First-principles data

According to PBEsol on HSE06 geometries, Ag on Sn's site in rutile SnO2 [P42/mnm] (charge -1, spin 1, about D2h symmetry, nucleus: Ag with 6 O at 2.12 to 2.14 Å, part of the defect and with the most spin) (remark: transition-metal guests' couplings missed their lab check; the orbital term is left out, and may be large) has an axial ¹⁰⁷Ag hyperfine coupling b (A∥ = a + 2b) of 2.17 MHz.
At the PBEsol on HSE06 geometries level, a silver substitutional ($\mathrm{Ag_{C}}$) in carbon (C) [Fd-3m, cubic] (charge +1, spin 1, about C3v symmetry, nucleus: Ag with 12 C at 1.89 to 2.59 Å, part of the defect, 1.89 Å from the atom with the most spin) (remark: transition-metal guests' couplings missed their lab check; the orbital term is left out, and may be large) shows an axial ¹⁰⁷Ag hyperfine coupling b (A∥ = a + 2b) of 19.6 MHz.
At the HSE level, silver substituting for germanium ($\mathrm{Ag_{Ge}}$) in rutile germanium dioxide (charge -1, spin 1, about D2h symmetry, nucleus: Ag with 6 O at 2.04 to 2.06 Å, part of the defect and with the most spin) (remark: transition-metal guests' couplings missed their lab check; the orbital term is left out, and may be large) shows an axial ¹⁰⁷Ag hyperfine coupling b (A∥ = a + 2b) of 3.11 MHz.
According to PBEsol on HSE06 geometries, silver substituting for silicon ($\mathrm{Ag_{Si}}$) in 4H-silicon carbide (4H polytype, charge -2, spin 1/2, on the hexagonal site of Si, about C1 symmetry, nucleus: Ag with 4 C at 2.14 to 2.16 Å, part of the defect, 2.15 Å from the atom with the most spin) (remark: transition-metal guests' couplings missed their lab check; the orbital term is left out, and may be large) has an axial ¹⁰⁷Ag hyperfine coupling b (A∥ = a + 2b) of -18.2 MHz.
At the r²SCAN on HSE06 geometries level, silver substituting for hafnium ($\mathrm{Ag_{Hf}}$) in ordered Hf$_{0.5}$Zr$_{0.5}$O$_{2}$ [Pc, monoclinic] (polar orthorhombic phase, Hf and Zr in alternate (001) planes, charge +1, spin 1, about C1 symmetry, nucleus: Ag with 5 O at 1.98 to 2.52 Å, part of the defect, 2.52 Å from the atom with the most spin) (remark: transition-metal guests' couplings missed their lab check; a lower, rearranged state exists; the orbital term is left out, and may be large) shows an axial ¹⁰⁷Ag hyperfine coupling b (A∥ = a + 2b) of -3.22 MHz.